Computed values

RbGaCr2O8 [C2/m], interstitial Ga, in equilibrium with the phases into which the crystal would decompose by r2SCAN with HSE06 band edges → charge-state +3 formation energy (EF at the VB maximum) -1.79 eV, charge-state +2 formation energy (EF at the VB maximum) -0.83 eV
SrLaAuO3 [Cmcm] by DFT (r2SCAN) → electric field gradient Vzz at Au -56.1 ×10²¹ V/m², quadrupole asymmetry parameter for gold 0.11, Au quadrupolar coupling magnitude 743 MHz, highest Au NQR frequency 372 MHz
monoclinic Sr₈MgPt₂ [C2/m, No. 12] by DFT (r2SCAN) → electric field gradient Vzz at Pt -5.29 ×10²¹ V/m², quadrupole asymmetry parameter for platinum 0.09
monoclinic Sc₅O₂ [C2/c, No. 15] by DFT (r2SCAN) → electric field gradient Vzz at O -0.52 ×10²¹ V/m², quadrupole asymmetry parameter for oxygen 0.62, O quadrupolar coupling magnitude 0.322 MHz, highest O NQR frequency 0.091 MHz
tetragonal MgSiAs₂(001)/cubic InP(100) heterojunction, coincidence cell 2 by r2SCAN+rVV10 with dielectric-dependent hybrid r2SCAN band edges (remark: not checked against measurements) → Ev(MgSiAs₂) - Ev(InP) 0.03 eV
trigonal ScIr₂O₆ [P3̄1m, No. 162] by DFT (r2SCAN) → electric field gradient Vzz at Ir 7.59 ×10²¹ V/m², quadrupole asymmetry parameter for iridium 0.00
hexagonal Mg₂InN [P6₃/mmc, No. 194] by DFT (r2SCAN) → visible transmittance T_vis at a film thickness of 10 nm 41 %
tetragonal VCo₄Al₅ [P4/mmm, No. 123] by DFT (r2SCAN) (remark: The state that began with all its spins parallel has moments of quite other sizes and reversed spins on V and Co2, and lies 24 meV per spin above this order in r2SCAN, which is far less than spins in those directions do in the model. So its spins don't follow the model, and none of these values can be relied on) → spin-wave velocity along the fastest direction 190 km/s
monoclinic Ba₂Ca(BO₃)₂ [C2/m, No. 12] by DFT (r2SCAN) → crystal density (300 K) 4.64 g/cm³, static-lattice bulk modulus 79 GPa, bulk modulus (0 K) 76 GPa, bulk modulus (300 K) 73 GPa, heat capacity Cp at 300 K 196 J/(mol K), mass-specific heat capacity at 300 K 0.453 J g⁻¹ K⁻¹
orthorhombic CaCo₂In₃ [Cmcm, No. 63] by r2SCAN+SOC → anisotropy constant K 0.59 MJ/m³, magnetic anisotropy ΔE 0.22 meV per magnetic atom, magnetocrystalline anisotropy field μ₀H_A 5.0 T, hardness parameter κ 2.88, BH_max limit 18 kJ/m³
orthorhombic Fe₆Ni₅Ga [Immm, No. 71] by r2SCAN+SOC → anisotropy constant K 0.41 MJ/m³, magnetic anisotropy ΔE 0.032 meV per magnetic atom, magnetocrystalline anisotropy field μ₀H_A 0.61 T, hardness parameter κ 0.42, BH_max limit 529 kJ/m³
orthorhombic CrCoNi [Imm2, No. 44] by r2SCAN+SOC → anisotropy constant K 0.34 MJ/m³, magnetic anisotropy ΔE 0.036 meV per magnetic atom
Y2IrAgGa4 [Amm2] by DFT (r2SCAN) → electric field gradient Vzz at Ir 12.2 ×10²¹ V/m², quadrupole asymmetry parameter for iridium 0.57, Ir quadrupolar coupling magnitude 240 MHz, highest Ir NQR frequency 126 MHz
tetragonal Li₂MgPaS₄ [I4̄m2, No. 119] by DFT (r2SCAN) → mean atomic volume 19.8 Å3/atom
rhombohedral Bi₃SbTe₆ [R3̄m, No. 166], Te-site F, site 3a at 0 0 0 by hybrid DFT (HSE06) (remark: further charges may be stable) → (+/-) level's depth below the conduction band minimum 0.06 eV
trigonal Ba₃Y₂ReO₉ [P3̄m1, No. 164] by DFT (r2SCAN) → Curie point temperature 69 K, magnetic transition temperature from mean-field theory (MFT) 127 K, Curie–Weiss temperature 127 K, spin-wave bandwidth 106 meV
V2CrFe [Fm-3m] by DFT (r2SCAN) → Dsw 10000 meV Å², exchange stiffness 45 pJ/m
SrFe2(P2O7)2 [P-1] by r2SCAN+SOC → anisotropy constant K 0.034 MJ/m³, magnetic anisotropy ΔE 0.027 meV per magnetic atom
orthorhombic Zr₃NiIr₂ZnIn₂ [Amm2, No. 38] by DFT (r2SCAN) → electric field gradient Vzz at Ir 35.0 ×10²¹ V/m², quadrupole asymmetry parameter for iridium 0.22
orthorhombic Sc₃SiN [Cmcm, No. 63] by DFT (r2SCAN) → Drude plasma energy ħΩ_p 3.11 eV, rms band velocity at the Fermi level 3.27 ×10⁵ m/s, resistivity–mean free path product (ρλ) 19.3 ×10⁻¹⁶ Ω m², smallest intraband plasma frequency 1.47 eV, ħω_p (max) 4.92 eV, ρλ product along the best axis 8.55 ×10⁻¹⁶ Ω m²
monoclinic Ba₈GaGe₂ [C2/m, No. 12] by DFT (r2SCAN) → electric field gradient Vzz at Ga 2.15 ×10²¹ V/m², quadrupole asymmetry parameter for gallium 0.28, Ga quadrupolar coupling magnitude 8.90 MHz, highest Ga NQR frequency 4.51 MHz, electric field gradient Vzz at Ge 2.43 ×10²¹ V/m², quadrupole asymmetry parameter for germanium 0.66
monoclinic HgGaCl₃ [P2₁, No. 4] by r2SCAN+rVV10 → electric field gradient Vzz at Hg -36.4 ×10²¹ V/m², quadrupole asymmetry parameter for mercury 0.28, Hg quadrupolar coupling magnitude 340 MHz, highest Hg NQR frequency 172 MHz
trigonal K₃HgNi₂F₉ [P3̄m1, No. 164] by r2SCAN+U → Ni quadrupolar coupling magnitude 0.131 MHz, highest Ni NQR frequency 0.066 MHz
tetragonal CoIr [I4₁/amd, No. 141] by DFT (r2SCAN) → Ir quadrupolar coupling magnitude 48.8 MHz, highest Ir NQR frequency 24.4 MHz